According to r²SCAN+U, CuVO<sub>2</sub> (C2/m, monoclinic) has a ρ<sub>calc</sub> of 5.36 g/cm3 and an E<sub>compound</sub> − E<sub>competing</sub> phases of 36 meV/atom.
According to DFT-r2SCAN, Y<sub>6</sub>CrGe (Pm, monoclinic) has a ρ<sub>calc</sub> of 4.80 g/cm3, an E<sub>compound</sub> − E<sub>competing</sub> phases of 162 meV/atom, an E<sub>coh</sub> per atom of 4.16 eV atom⁻¹ and a Fermi-level density of states of 0.53 per eV per atom.
At the DFT-r2SCAN level, ReFeNi<sub>2</sub> (Pmma, orthorhombic) shows a ρ<sub>calc</sub> of 12.65 g/cm3, an E<sub>compound</sub> − E<sub>competing</sub> phases of 96 meV/atom, an E<sub>coh</sub> per atom of 5.40 eV atom⁻¹ and a Fermi-level density of states of 0.55 per eV per atom.
At the r²SCAN+U level, Ti<sub>6</sub>VTc<sub>3</sub>O<sub>20</sub> (I4<sub>1</sub>md, tetragonal) shows a ρ<sub>calc</sub> of 4.98 g/cm3.
At the DFT-r2SCAN level, MgBe5N4 (R3m) shows a ρ<sub>calc</sub> of 2.88 g/cm3, an E<sub>compound</sub> − E<sub>competing</sub> phases of 62 meV/atom and an E<sub>coh</sub> per atom of 5.14 eV atom⁻¹.
According to DFT-r2SCAN, CeNi (Fd-3m, cubic) (no spin) has a ρ<sub>calc</sub> of 9.94 g/cm3 and an E<sub>coh</sub> per atom of 4.70 eV atom⁻¹.
At the DFT-r2SCAN level, Sc7Pd3H8 (P63mc) shows a ρ<sub>calc</sub> of 4.74 g/cm3, an E<sub>compound</sub> − E<sub>competing</sub> phases of 195 meV/atom, an E<sub>coh</sub> per atom of 3.90 eV atom⁻¹ and a Fermi-level density of states of 0.27 per eV per atom.
At the DFT-r2SCAN level, MgAl<sub>2</sub>TiO<sub>6</sub> (R-3, rhombohedral) shows a ρ<sub>calc</sub> of 3.95 g/cm3, an E<sub>compound</sub> − E<sub>competing</sub> phases of 37 meV/atom and an E<sub>coh</sub> per atom of 6.30 eV atom⁻¹.
At the r²SCAN+rVV10 level, SnMo<sub>2</sub>O<sub>7</sub> (P2<sub>1</sub>/c, monoclinic) shows a ρ<sub>calc</sub> of 5.98 g/cm3, an E<sub>compound</sub> − E<sub>competing</sub> phases of 25 meV/atom, an E<sub>coh</sub> per atom of 5.59 eV atom⁻¹ and a Fermi-level density of states of 0.21 per eV per atom.
According to DFT-r2SCAN, Ge<sub>2</sub>Si (P-1, triclinic) has a ρ<sub>calc</sub> of 4.39 g/cm3, an E<sub>compound</sub> − E<sub>competing</sub> phases of 7 meV/atom and an E<sub>coh</sub> per atom of 4.13 eV atom⁻¹.
According to DFT-r2SCAN, InGa<sub>2</sub>AlO<sub>6</sub> (P2/m, monoclinic) has a ρ<sub>calc</sub> of 5.66 g/cm3, an E<sub>compound</sub> − E<sub>competing</sub> phases of 26 meV/atom and an E<sub>coh</sub> per atom of 5.18 eV atom⁻¹.
At the r²SCAN+rVV10 level, Ag<sub>2</sub>ZnPtS<sub>4</sub> (P1, triclinic) shows a ρ<sub>calc</sub> of 6.50 g/cm3, an E<sub>compound</sub> − E<sub>competing</sub> phases of 48 meV/atom, an E<sub>coh</sub> per atom of 3.71 eV atom⁻¹ and a Fermi-level density of states of 0.06 per eV per atom.
According to DFT-r2SCAN, NaSrNbVO<sub>6</sub> (I4<sub>1</sub>22, tetragonal) has a ρ<sub>calc</sub> of 4.93 g/cm3, an E<sub>compound</sub> − E<sub>competing</sub> phases of 42 meV/atom, an E<sub>coh</sub> per atom of 5.96 eV atom⁻¹ and a Fermi-level density of states of 0.06 per eV per atom.
At the DFT-r2SCAN level, Cr<sub>2</sub>ZnGe (Fm-3m, cubic) shows a ρ<sub>calc</sub> of 6.88 g/cm3, an E<sub>compound</sub> − E<sub>competing</sub> phases of 30 meV/atom, an E<sub>coh</sub> per atom of 3.10 eV atom⁻¹ and a Fermi-level density of states of 0.36 per eV per atom.
According to r²SCAN+U, TiVO<sub>4</sub> (C222<sub>1</sub>, orthorhombic) has a ρ<sub>calc</sub> of 4.01 g/cm3 and an E<sub>compound</sub> − E<sub>competing</sub> phases of 30 meV/atom.
At the DFT-r2SCAN level, NiAlGe<sub>2</sub> (R-3m, rhombohedral) shows a ρ<sub>calc</sub> of 5.75 g/cm3, an E<sub>compound</sub> − E<sub>competing</sub> phases of 49 meV/atom, an E<sub>coh</sub> per atom of 4.29 eV atom⁻¹ and a Fermi-level density of states of 0.18 per eV per atom.
According to DFT-r2SCAN, AlB (C2/m, monoclinic) has a ρ<sub>calc</sub> of 2.85 g/cm3, an E<sub>compound</sub> − E<sub>competing</sub> phases of 32 meV/atom, an E<sub>coh</sub> per atom of 4.91 eV atom⁻¹ and a Fermi-level density of states of 0.19 per eV per atom.
According to DFT-r2SCAN, Nb<sub>3</sub>C<sub>2</sub> (Fddd, orthorhombic) has a ρ<sub>calc</sub> of 7.66 g/cm3, an E<sub>compound</sub> − E<sub>competing</sub> phases of 21 meV/atom, an E<sub>coh</sub> per atom of 7.54 eV atom⁻¹ and a Fermi-level density of states of 0.54 per eV per atom.
According to r²SCAN+rVV10, Ni<sub>2</sub>SeS (Pmmn, orthorhombic) has a ρ<sub>calc</sub> of 6.38 g/cm3, an E<sub>compound</sub> − E<sub>competing</sub> phases of 6 meV/atom and an E<sub>coh</sub> per atom of 4.33 eV atom⁻¹.
According to DFT-r2SCAN, YCo3Ti2N4 (P21/m) has a ρ<sub>calc</sub> of 6.58 g/cm3, an E<sub>compound</sub> − E<sub>competing</sub> phases of 75 meV/atom, an E<sub>coh</sub> per atom of 5.81 eV atom⁻¹ and a Fermi-level density of states of 0.34 per eV per atom.
At the DFT-r2SCAN level, V4N5 (I4/m) shows a ρ<sub>calc</sub> of 5.61 g/cm3, an E<sub>compound</sub> − E<sub>competing</sub> phases of 87 meV/atom, an E<sub>coh</sub> per atom of 5.86 eV atom⁻¹ and a Fermi-level density of states of 0.42 per eV per atom.
At the DFT-r2SCAN level, Ga<sub>2</sub>AlB<sub>3</sub> (P-1, triclinic) shows a ρ<sub>calc</sub> of 4.38 g/cm3, an E<sub>compound</sub> − E<sub>competing</sub> phases of 99 meV/atom, an E<sub>coh</sub> per atom of 4.58 eV atom⁻¹ and a Fermi-level density of states of 0.25 per eV per atom.
According to r²SCAN+rVV10, SiO2 (R-3) has a ρ<sub>calc</sub> of 2.01 g/cm3, an E<sub>compound</sub> − E<sub>competing</sub> phases of 38 meV/atom and an E<sub>coh</sub> per atom of 6.52 eV atom⁻¹. Measurements on SiO2 (hexagonal quartz-like) find a density of 2.65 g/cm³. Measurements on SiO2 (α-quartz, P3121) find a cohesive energy of 1857 kJ/mol (298 K, atomisation enthalpy at 25 °C).
At the DFT-r2SCAN level, Ag2HfIrO5 (silver hafnium iridium oxide) (#12) shows a ρ<sub>calc</sub> of 7.89 g/cm3, an E<sub>compound</sub> − E<sub>competing</sub> phases of 193 meV/atom and an E<sub>coh</sub> per atom of 5.15 eV atom⁻¹.